crystal & symmetry & case & experiment & method & result \\
\hline
CaLaCoNi & Amm2 & - & - & r2SCAN & density 5.537 g cm⁻³; avg. NN distance rNN 2.603 angstrom; cell length a 3.968 angstrom; b lattice parameter 4.136 angstrom; lattice parameter c 10.84 angstrom; Co-site bond length averaged over the 2 nearest neighbours 2.275 angstrom \\
Nb3Zn2In & P4/mmm & - & - & r2SCAN & density 8.521 g cm⁻³; avg. NN distance rNN 2.817 angstrom; cell length a 2.891 angstrom; lattice parameter c 12.22 angstrom; Nb-site bond length averaged over the 12 nearest neighbours 2.889 angstrom \\
cubic intermetallic ZrPtPdZn & #216 & - & - & r2SCAN & density 11.60 g cm⁻³; avg. NN distance rNN 2.772 angstrom; cell length a 6.401 angstrom; Zn-site bond length averaged over the 8 nearest neighbours 2.772 angstrom \\
Li2BeSnS4 & I-4 & - & - & r2SCAN & density 2.840 g cm⁻³; avg. NN distance rNN 2.237 angstrom; cell length a 5.562 angstrom; lattice parameter c 10.20 angstrom; average distance from the S site to the atoms in its nearest-neighbour shell 2.125 angstrom \\
trigonal titanium tantalum tin selenide (TiTaSnSe6) & #156 & - & - & r²SCAN+D3(BJ) & density 6.476 g cm⁻³; avg. NN distance rNN 2.614 angstrom; cell length a 3.625 angstrom; lattice parameter c 18.50 angstrom; Ti-site bond length averaged over the 6 nearest neighbours 2.567 angstrom \\
orthorhombic Zn2MgSSe2 & #36 & - & - & r2SCAN & density 4.194 g cm⁻³; avg. NN distance rNN 2.399 angstrom; cell length a 11.98 angstrom; b lattice parameter 6.946 angstrom; lattice parameter c 6.567 angstrom; Zn-site bond length averaged over the 4 nearest neighbours 2.428 angstrom \\
tetragonal CuNa4CsO2Se & #123 & - & - & r2SCAN & density 3.140 g cm⁻³; avg. NN distance rNN 2.363 angstrom; cell length a 4.801 angstrom; lattice parameter c 9.163 angstrom; Cs-site bond length averaged over the 2 nearest neighbours 2.805 angstrom \\
hexagonal lithium arsenide & #194 & - & density 2.42 g/cm³ (hexagonal, calculated density), a = 4.39, c = 7.81 Å (Na3As type) & PBEsol & density 2.533 g cm⁻³; avg. NN distance rNN 2.527 angstrom; cell length a 4.330 angstrom; lattice parameter c 7.731 angstrom; average distance d_avg from As to the 11 nearest atoms 2.684 angstrom \\
rhombohedral ordered Ga1.5Al1.5BAs4 & #160 & - & - & r2SCAN & density 4.598 g cm⁻³; avg. NN distance rNN 2.314 angstrom; cell length a 3.866 angstrom; lattice parameter c 76.28 angstrom; average distance from the As site to the atoms in its nearest-neighbour shell 2.377 angstrom \\
orthorhombic intermetallic Ir2CuPtAl4 & #21 & - & - & r2SCAN & density 11.35 g cm⁻³; avg. NN distance rNN 2.573 angstrom; cell length a 5.149 angstrom; b lattice parameter 8.183 angstrom; lattice parameter c 5.217 angstrom; average distance d_avg from Cu to the 12 nearest atoms 2.714 angstrom \\
hexagonal calcium copper boride (CaCu3B2) & #191 & - & - & r2SCAN & density 5.857 g cm⁻³; avg. NN distance rNN 2.290 angstrom; cell length a 5.149 angstrom; lattice parameter c 3.116 angstrom; Cu-site bond length averaged over the 4 nearest neighbours 2.153 angstrom \\
tetragonal ordered Al0.2Ga0.8N & #87 & - & - & r2SCAN & density 6.816 g cm⁻³; avg. NN distance rNN 2.068 angstrom; cell length a 6.618 angstrom; lattice parameter c 4.181 angstrom; Al-site bond length averaged over the 6 nearest neighbours 2.063 angstrom \\
triclinic AgC2SeSO6F6 & #1 & - & - & r²SCAN+D3(BJ) & density 3.131 g cm⁻³; avg. NN distance rNN 1.476 angstrom; cell length a 4.968 angstrom; b lattice parameter 5.119 angstrom; lattice parameter c 10.84 angstrom; average distance d_avg from S to the 3 nearest atoms 1.457 angstrom \\
cubic radium zirconium tin oxide (Ra2ZrSnO6) & #225 & under biaxial strain of +2% in the (001) plane & - & r2SCAN & density 8.212 g cm⁻³; avg. NN distance rNN 2.283 angstrom; shortest Ra–neighbor distance in the first coordination shell 2.988 angstrom; largest Ra–ligand distance in the first coordination shell 3.036 angstrom; out-of-plane strain normal to (001) -1.273 % \\
HfTh2O3I6 & Cm & - & - & r²SCAN+D3(BJ) & density 7.363 g cm⁻³; avg. NN distance rNN 2.686 angstrom; cell length a 6.785 angstrom; b lattice parameter 11.75 angstrom; lattice parameter c 8.519 angstrom; ∠(a, c) of the conventional cell 105.4 degrees \\
trigonal Pt2WSSe5 & #156 & - & - & r²SCAN+rVV10 & density 8.702 g cm⁻³; avg. NN distance rNN 2.497 angstrom; cell length a 3.579 angstrom; lattice parameter c 17.22 angstrom; W-site bond length averaged over the 6 nearest neighbours 2.575 angstrom \\
Ga2AlN2As & P3m1 & - & - & r2SCAN & density 5.210 g cm⁻³; avg. NN distance rNN 2.020 angstrom; cell length a 3.405 angstrom; lattice parameter c 17.10 angstrom; As-site bond length averaged over the 4 nearest neighbours 2.348 angstrom \\
stannite CdAg2GeSe4 & #121 & - & - & r2SCAN & density 5.623 g cm⁻³; avg. NN distance rNN 2.487 angstrom; cell length a 5.898 angstrom; lattice parameter c 12.17 angstrom; Ge-site bond length averaged over the 4 nearest neighbours 2.388 angstrom \\
cubic indium bismuth phosphide (In4BiP3) & #215 & - & - & r2SCAN & density 5.528 g cm⁻³; avg. NN distance rNN 2.626 angstrom; cell length a 6.115 angstrom; average distance d_avg from P to the 4 nearest atoms 2.600 angstrom; average distance d_avg from Bi to the 4 nearest atoms 2.802 angstrom \\
monoclinic ordered K1.5Na0.5N2I & #8 & - & - & r2SCAN & density 2.762 g cm⁻³; avg. NN distance rNN 2.178 angstrom; cell length a 15.33 angstrom; b lattice parameter 4.491 angstrom; lattice parameter c 7.927 angstrom; ∠(a, c) of the conventional cell 97.53 degrees \\
trigonal cesium thorium bromide (Cs2ThBr6) & #164 & - & - & r2SCAN & density 4.549 g cm⁻³; avg. NN distance rNN 3.082 angstrom; cell length a 7.990 angstrom; lattice parameter c 6.452 angstrom; mean shortest distance from Br to any other atom 2.841 angstrom \\
rhombohedral ordered MgS0.4Se0.4Te0.2 & #160 & - & - & r2SCAN & density 2.994 g cm⁻³; avg. NN distance rNN 2.524 angstrom; cell length a 4.197 angstrom; lattice parameter c 51.40 angstrom; Mg-site bond length averaged over the 4 nearest neighbours 2.574 angstrom \\
hexagonal intermetallic LiBa2CuBi2 & #187 & - & - & r2SCAN & density 6.610 g cm⁻³; avg. NN distance rNN 3.077 angstrom; cell length a 4.837 angstrom; lattice parameter c 9.459 angstrom; Bi-site bond length averaged over the 3 nearest neighbours 2.793 angstrom \\
trigonal potassium thallium oxide (KTlO2) & #164 & - & - & r2SCAN & density 7.140 g cm⁻³; avg. NN distance rNN 2.436 angstrom; cell length a 3.404 angstrom; lattice parameter c 6.385 angstrom; Tl-site bond length averaged over the 6 nearest neighbours 2.326 angstrom \\